Compound & Space group & Functional & EF-referenced center of mass of the occupied Se 4p partial DOS [eV] \\
\hline
rhombohedral Na3MnSn3Se8 & R-3m & r2SCAN+rVV10 & -3.03 \\